DFT results

Calculations on Zr at the fcc Cu Σ9 (221)[1-10] symmetric tilt GB (one impurity atom per 0.77 nm²) with RPBE (remark: the same calculation in r2SCAN missed its lab check) yield an impurity segregation energy from substitutional solution in bulk copper, energetically most favourable site (negative if bound) of -0.58 eV.